Ag2CuInS4 (space group I-4), (100) surface, 11.2 Å film / DFT (r2SCAN) / near-Fermi-level density of states (DOS, window half-width ≈ 0.2 eV) 0.441 states/eV per atom
ordered Mg$_{1.5}$Zn$_{0.5}$Au (space group No. 123), (1 1 0) face, 11.7 Å thick film / r2SCAN+SOC / near-Fermi-level density of states (DOS, window half-width ≈ 0.2 eV) 0.302 states/eV per atom
Zr-Pt-Cu compound Zr$_4$PtCu (space group No. 123), (1 1 0) face, 7.0 Å thick film / r2SCAN+SOC / near-Fermi-level density of states (DOS, window half-width ≈ 0.2 eV) 1.209 states/eV per atom
Sr2LaAg6 (space group P6/mmm), (10-10) surface, 14.2 Å film / hybrid DFT (HSE06) / near-Fermi-level density of states (DOS, window half-width ≈ 0.2 eV) 0.440 states/eV per atom
strontium indium germanide (Sr$_3$In$_4$Ge$_2$) (space group No. 12), (1 1 0) face, 4.3 Å thick film / hybrid DFT (HSE06) / near-Fermi-level density of states (DOS, window half-width ≈ 0.2 eV) 0.463 states/eV per atom
Ti2Mo3Si4 (space group P21/c), (100) surface, 12.3 Å film / DFT (PBEsol) / near-Fermi-level density of states (DOS, window half-width ≈ 0.2 eV) 0.735 states/eV per atom
Ta2WTiC4 (space group I-4m2), (100) surface, 11.0 Å film / r2SCAN+SOC / near-Fermi-level density of states (DOS, window half-width ≈ 0.2 eV) 0.336 states/eV per atom
Y$_5$GeTe$_4$ (space group No. 87) / DFT-LDA / near-Fermi-level density of states (DOS, window half-width ≈ 0.2 eV) 0.518 states/eV per atom